DFT results

PET-OMat-S (machine-learned potential) predicts that Nb3WNi2Al6 (R3m) has a bulk modulus B0 of 158 GPa.
GGA-PBEsol gives AlAuMg₄ (I422, no. 97) a bulk modulus B0 of 58 GPa.
GGA-PBEsol gives SnCoBa₂ (R3m, no. 160) a bulk modulus B0 of 15 GPa.
SevenNet-0 (machine-learned potential) predicts that Tl₂AlIr₃Mn₃Ta₃ (Imm2, no. 44) has a bulk modulus B0 of 157 GPa.